Calculations on the point defect Vac_O[0] in In2 O7 V2 (Cm) (Wyckoff position 4b (0.23, 0.33, 0.21), in the O-rich limit) with r2SCAN+U yield a ΔE_f of 4.61 eV.
With r2SCAN, we obtain for the point defect V_Te[0] in Cu2 Te3 Ti1 (C2/m) (4i, frac. coords. 0.42 0 0.64, μ_Te at the Te-rich limit) a ΔE_f of 2.64 eV.
With r2SCAN, we obtain for the point defect V_Al[0] in τ-boride Ni20AlB14 (μ_Al at the Al-rich limit) a ΔE_f of 2.74 eV.
With r2SCAN, we obtain for a neutral Pd vacancy in PdAl2 (Fm-3m) (Pd-rich) a ΔE_f of 2.94 eV.
Calculations on the point defect V_Sr[0] in Cu2 O3 Sr1 (Cmmm) (μ_Sr at the Sr-rich limit) with r2SCAN yield a ΔE_f of 7.25 eV.
Calculations on the point defect V_Mg[0] in weberite-type Ag2MgInF7 (μ_Mg at the Mg-rich limit) with r2SCAN yield a ΔE_f of 9.64 eV.
With r2SCAN+U, we obtain for the point defect Vac_Ba[0] in Ba1 O9 V4 (P2/c) (μ_Ba at the Ba-rich limit) a ΔE_f of 7.86 eV.
With r2SCAN, we obtain for the point defect V_La[0] in Cu1 La1 Sn1 (P63/mmc) (μ_La at the La-rich limit) a ΔE_f of 4.10 eV.
Calculations on the point defect V_Ru[0] in C14 YRu2 (Wyckoff position 6h (0.83, 0.66, 0.25), in the Ru-rich limit) with r2SCAN yield a ΔE_f of 1.72 eV.
Calculations on the point defect V_In[0] in In1 Ni4 Zr1 (F-43m) (μ_In at the In-rich limit) with r2SCAN yield a ΔE_f of 1.49 eV.
Calculations on a neutral Co vacancy in Mn2CoGa (Imm2) (Co-rich) with r2SCAN yield a ΔE_f of 1.27 eV.
With r2SCAN, we obtain for the point defect V_Al[0] in Al4 Mg1 Ni1 (Pmma) (2f position, fractional coordinates 0.25, 0.5, 0.06, Al-rich chemical potential) a ΔE_f of 0.99 eV.
Calculations on a neutral Mg vacancy in AgMg2AlS4 (I-42m) (Mg-rich) with r2SCAN yield a ΔE_f of 5.93 eV.
With r2SCAN, we obtain for the point defect V_Bi[0] in Bi6 O12 Te1 (R-3) (μ_Bi at the Bi-rich limit) a ΔE_f of 5.51 eV.
With r2SCAN+rVV10, we obtain for the point defect V_Se[0] in ordered Mg0.25Cd0.75Se (P-43m) (μ_Se at the Se-rich limit) a ΔE_f of 3.15 eV.
Calculations on a neutral Sn vacancy in SrSn3 (R-3m) (site 18h at 0.16 0.84 0.05, Sn-rich) with r2SCAN yield a ΔE_f of 0.42 eV.
Calculations on the point defect V_O[0] in ordered Hf0.25Ti0.75O2 (P-1) (2i, frac. coords. 0.44 0.14 0.59, μ_O at the O-rich limit) with r2SCAN yield a ΔE_f of 4.77 eV.
With r2SCAN+rVV10, we obtain for the point defect V_As[0] in As3 Sn4 (R-3m) (Wyckoff 3a, (x, y, z) = (0, 0, 0), As-rich chemical potentials) a ΔE_f of 1.29 eV.
With r2SCAN, we obtain for a neutral Ca vacancy in Ca2PO3N (Pnma) (site 4c at 0.16 0.25 0.58, Ca-rich) a ΔE_f of 7.44 eV.
Calculations on the point defect V_Ge[0] in Ge4 Ni3 Os1 Pm2 (P-4m2) (Wyckoff position 1c at (0.5, 0.5, 0.5), Ge-rich limit) with r2SCAN yield a ΔE_f of 1.81 eV.
With r2SCAN, we obtain for the point defect V_Pb[0] in Ba1 O6 Pb1 Si2 (Cmcm) (μ_Pb at the Pb-rich limit) a ΔE_f of 6.49 eV.
Calculations on the point defect V_O[0] in Al1 Mo1 O3 (P21/m) (2e site (0.26, 0.25, 0.39), under O-rich conditions) with r2SCAN+U yield a ΔE_f of 5.52 eV.
With r2SCAN, we obtain for the point defect V_Zn[0] in Gd2 O4 Zn1 (C2/m) (μ_Zn at the Zn-rich limit) a ΔE_f of 5.37 eV.
With r2SCAN, we obtain for the point defect Vac_Ge[0] in B1 Ge3 V5 (P63/mcm) (μ_Ge at the Ge-rich limit) (remark: ends as V on Ge's site beside a vacancy of V) a ΔE_f of 3.00 eV.
With r2SCAN, we obtain for a neutral La vacancy in LaB2C2 (P4/mbm) (La-rich) a ΔE_f of 3.47 eV.
Calculations on the point defect V_O[0] in B6 Ca1 O18 Sr6 Zr1 (R-3) (at (0.04, 0.87, 0.15), Wyckoff 18f, μ_O at the O-rich limit) with r2SCAN yield a ΔE_f of 6.53 eV.
With r2SCAN, we obtain for the point defect V_Y[0] in Y1 Zn12 (I4/mmm) (μ_Y at the Y-rich limit) a ΔE_f of 3.83 eV.
Calculations on the point defect Vac_V[0] in O12 Sn1 V4 (C2) (Wyckoff position 4c at (0.21, 0.51, 0.5), V-rich limit) with r2SCAN yield a ΔE_f of 11.08 eV.
Calculations on the point defect V_O[0] in nickel orthosilicate (Pnma) (Wyckoff position 4c at (0.06, 0.25, 0.72), O-rich limit) with r2SCAN+U yield a ΔE_f of 5.64 eV.
With r2SCAN+rVV10, we obtain for the point defect V_Sb[0] in Bi1 Sb3 Sc4 (I4/mmm) (4d position, fractional coordinates 0, 0.5, 0.25, Sb-rich chemical potential) a ΔE_f of 3.45 eV.
With r2SCAN, we obtain for the point defect V_Si[0] in Ni1 Pt3 Si4 Y2 (P-4m2) (1d position, fractional coordinates 0, 0, 0.5, Si-rich chemical potential) a ΔE_f of 1.20 eV.
With r2SCAN, we obtain for the point defect V_Sc[0] in Cu2 In1 Sc2 (P4/mbm) (μ_Sc at the Sc-rich limit) (remark: ends as Cu on Sc's site beside a vacancy of Cu) a ΔE_f of 2.71 eV.